First-principles data

tetragonal Sr$_{2}$MnFeO$_{6}$ (space group P4/mmm), neutral Mn-on-Fe antisite, 40 atoms per supercell, pure elements as reference by OFR2 (remark: doubtful: it includes the strain energy of another functional's geometry) => E$_{form}$ -1.41 eV
rhombohedral Cu$_{2}$SnCl$_{6}$ (space group R$\bar{3}$), two-dimensional structure, 2-layer stack by rVV10 => CBM effective mass 0.24 m_e
rhombohedral Sc$_{2}$Cu$_{3}$Ga (space group R$\bar{3}$m), Al at the Ga position, on 1 of 4 sublattice sites by HSE06 hybrid DFT => density of states N(E) averaged over approximately E$_{F}$ ± 0.4 eV 0.480 states/eV per atom
(001) orthorhombic YCo$_{2}$In surface (space group Pmma), 7.1-Å-thick slab by PBEsol+DMFT => largest paramagnetic-state d-shell local moment at long times 0.637 Bohr magnetons, largest instantaneous d-shell magnetic moment 1.550 Bohr magnetons, quasiparticle mass enhancement 1.828
Li2SrGeS4 (space group I-42m), (100) surface, 9.8 Å film by SOGGA => EA 3.98 eV
(010) monoclinic CsRbHOCl surface (space group Cm), 6.5-Å-thick slab by HSEsol => calculated minimum vertical band gap 3.906 eV
rhombohedral MgY$_{2}$SiO$_{6}$ (space group R$\bar{3}$), neutral Si vacancy, 40 atoms per supercell, pure elements as reference by HSE06 hybrid DFT (remark: doubtful: it includes the strain energy of another functional's geometry) => E$_{form}$ 15.92 eV
Hf2IrSi2 (space group P4/mbm) by DFT (PBEsol) (remark: without LO-TO splitting) => top zone-centre optical mode 470 cm⁻¹